Calculated properties

Ti (P6_3/mmc, No. 194), Cl–vacancy complex, vacancies in equilibrium, under 1 bar each of HCl and H2, if no compound forms by PBEsol on rescaled r2SCAN geometries (remark: not checked against measurements) → log₁₀ c_eq (dissolved Cl atoms per host atom, T = 100 °C) -22.5, log₁₀ c_eq (dissolved Cl atoms per host atom, T = 400 °C) -14.4, log₁₀ c_eq (dissolved Cl atoms per host atom, T = 800 °C) -10.5
aqueous conversion of [As(C2O4)(OH)2]⁻ (seesaw, singlet, ligand bound by 2 carboxyl O) to [As(C2O4)(OH)2]⁻ (trigonal pyramidal, singlet, ligand bound by 1 carboxyl O), ligand, in any protonation state: oxalate by r2SCAN-D4/SMD//B3LYP-D4 with no outer waters (remark: not checked against measurements) → ΔG⦵ at 25 °C 2.9 kJ mol⁻¹
molybdenum acetylacetonate Mo(acac)3 on molybdenum (110) precovered with hydrogen at 9.1 atoms/nm², 1.75 nm² cell, acac: acetylacetonate by rev-vdW-DF2 (remark: this method missed its lab check on clean surfaces) → adsorption energy (negative values indicate binding) -5.48 eV, adsorption energy difference from the bare surface (positive if weaker) 1.35 eV
reaction Al(C2H5)(acac)* → Al(acac)* + C2H5* on Al/Ru-terminated RuAl(110), acac: acetylacetonate by rev-vdW-DF2 (remark: this method missed its lab check) → activation energy (E_a) relative to the adsorbed reactant state 0.50 eV